DFT results

B1 MgO, C dopant on an O site, in its lowest form at each charge by HSE06 (remark: not checked against measurements) -> relaxation volume (charge -2, Fermi level at the valence band top) 15.9 Å³, relaxation volume (charge -2, Fermi level at the conduction band bottom) -4.8 Å³, slope of the formation energy with tensile biaxial strain in the (001) plane (charge -2, Fermi level at the valence band top) -225 meV/%, slope of the formation energy with tensile strain under uniaxial stress along [110] (charge -2, Fermi level at the valence band top) -108 meV/%
rearranged F-containing amorphous Al<sub>2</sub>O<sub>3</sub> after adsorption of 7.2 HF/nm², 1.11 nm² cell by HSE06//r2SCAN+rVV10 (remark: a rebuilt layer, which a real surface needn't reach; one patch of a glass that a learned potential made) -> highest occupied level of the slab's upper half (relative to vacuum) -9.33 eV, lowest unoccupied level of the slab's upper half (relative to vacuum) -2.84 eV
gaseous GeMe3(StBu), name: (tert-butanethiolato)trimethylgermane by ωB97X-D3(BJ) -> zero-point energy 6.414 eV
tetragonal (P42/nmc) HfO2 with Al on 12.5% of the cation sites, Si on 6.25% of the cation sites and compensating vacancies on 3.12% of the O sites, stress-free, one quasi-random Hf26Al4Si2O62 cell by LDA (remark: not checked against measurements; the tetragonal cell is distorted, and is tetragonal only on average) -> shortest edge of the pseudocubic cell 4.958 Å, middle edge of the pseudocubic cell 4.962 Å, longest edge of the pseudocubic cell 5.104 Å
Br/Cu(111) with 18.2 Br atoms nm⁻² adsorbed on the originally clean surface, 0.66 nm² cell by r2SCAN+rVV10 (remark: a rebuilt layer, which a real surface needn't reach) -> number of broken back bonds in the cell 31
orthorhombic TiSi<sub>2</sub> (No. 70), interstitial F atom, most stable site, F taken from F2 gas by PBEsol on rescaled r2SCAN geometries (remark: not checked against measurements) -> solution energy (without zero-point energy) 0.10 eV, solution energy (with zero-point energy from r2SCAN) 0.12 eV
gaseous ZrCl4(PH3), name: tetrachloro(phosphine)zirconium by ωB97M-V without VV10//ωB97X-D3(BJ) -> dipole moment 4.38 D
gas-phase dissociation IrCp(py)⁺ (rearranged) → Ir(py) + Cp⁺, py: pyridine by ωB97M-V//ωB97X-D3(BJ) (remark: not checked against measurements) -> dissociation energy at 0 K 6.72 eV
amorphous InZnO_x (In/Zn = 1/3), In atom (bonded to 4 O; to 5 O without the defect; 2.28 Å from the defect) at an O vacancy (charge 0; the missing O was bonded to 2 In and 1 Zn; nearest metals Zn at 1.6 Å, In at 1.9 Å, In at 2.3 Å, Zn at 2.7 Å and Zn at 3.1 Å) by r2SCAN (remark: not checked against measurements; a learned potential made the glass; it may ionize in a larger cell; with the core hole its sign may differ) -> initial-state In 1s binding-energy shift (relative to its element's mean in the defect-free film) 0.28 eV, initial-state In 1s binding-energy shift (relative to the same atom without the defect) 0.59 eV
Rh(Ag) Σ11 (113)/[1-10] symmetric tilt grain boundary, fcc Rh host with Ag at the boundary, one solute atom per 0.84 nm² by RPBE (remark: the same calculation in r2SCAN missed its lab check) -> segregation energy from a substitutional site in bulk Rh (negative if bound) (most stable site) -0.34 eV
P + Ba system (two neutral atoms in free space), lowest electronic state found, relative to the separate atoms by scalar-relativistic LDA (remark: not checked against measurements) -> interaction energy (1.2 Å apart) 73.38 eV, interaction energy (1.3 Å apart) 48.89 eV, interaction energy (1.4 Å apart) 31.75 eV, interaction energy (1.5 Å apart) 20.21 eV, interaction energy (1.6 Å apart) 12.53 eV, interaction energy (1.8 Å apart) 3.885 eV
cubic Si (No. 227), antimony at a substitutional silicon site at the extrinsic stacking fault on the (111) plane, charge 0, with its carrier, as in a heavily doped crystal by r2SCAN (VASP) -> relaxation volume (far from the fault) 9.6 Å³
inward diffusion of H at the Mo(110) surface, the most weakly bound atom of an adsorbed layer of 14.3 H atoms/nm² (8 per cell), with the others left on the surface, from its most stable site up to 2.15 Å deep to that 2.15 to 4.3 Å deep by BEEF-vdW on rescaled rev-vdW-DF2 geometries (remark: not checked against measurements) -> overall barrier (without zero-point energy) 0.44 eV
S/Al(111) with 4.8 S atoms nm⁻² adsorbed on the originally clean surface, reaction H2S(g) → S(surface) + H2(g), 0.83 nm² cell by r2SCAN+rVV10 (remark: this method missed its lab check) -> mean reaction energy (from zero up to this coverage) -1.82 eV
breakdown of CH<sub>3</sub>CCCCH<sub>2</sub> already adsorbed on Al/Rh-terminated RhAl(110) into CH<sub>3</sub>CC* and CH<sub>2</sub>C* by r2SCAN+rVV10//rev-vdW-DF2 (remark: not checked against measurements) -> reaction energy (each species adsorbed separately) 0.26 eV
InP (F-43m) with C on 6.25% of the In sites (1.2×10²¹ cm⁻³), periodic array of neutral dopants, at the undoped r2SCAN+rVV10 lattice, site symmetry 3m, no spin-orbit coupling by LAK on r2SCAN geometries (remark: not checked against measurements; another form is close in energy, and other methods may prefer it; the valence band edge is ill-defined) -> shift on doping of the lowest level into which the valence band edge splits (minority spin) -0.039 eV, spectral weight of the lowest level into which the valence band edge splits (minority spin) 55 %, shift on doping of the second-lowest level into which the valence band edge splits (minority spin) 0.231 eV, spectral weight of the second-lowest level into which the valence band edge splits (minority spin) 17 %